{"formula": "Na2Y2O(BO3)2", "sg": "P21/c", "xc": "r²SCAN", "mean Na Bader volume [Å^3]": 8.4, "mean Y Bader volume [Å^3]": 12.0, "mean B Bader volume [Å^3]": 1.6, "mean O Bader volume [Å^3]": 14.9}
{"formula": "K2ThMo3O12", "sg": "C2/c, #15", "xc": "r²SCAN", "mean K Bader volume [Å^3]": 19.8, "mean Th Bader volume [Å^3]": 17.4, "mean Mo Bader volume [Å^3]": 10.0, "mean O Bader volume [Å^3]": 16.4}